DFT results

| Formula | System | Functional | Remark | H projectile depth at deepest penetration (from the topmost host atom, positive downward) [Å] | Shortest distance reached between the projectile and any fluorine atom [Å] | Shortest distance reached between the projectile and any silicon atom [Å] | Energy of the most energetic Si recoil in the target [eV] | Energy of the most energetic F recoil in the target [eV] |
|---|---|---|---|---|---|---|---|---|
| F-modified Si(100) (13.5 F nm⁻² added to the bare p(2×2) buckled-dimer reconstruction) | one impact of a neutral 5 eV H atom, normal incidence at 0 K, aimed 0.1 Å off the highest Si, the path missing an F 0.8 Å above the top by 1.30 Å and a second F 0.6 Å above the top by 1.50 Å | r2SCAN molecular dynamics | one trajectory, not a mean | -1.10 | 1.44 | 1.11 | 0.24 | 0.16 |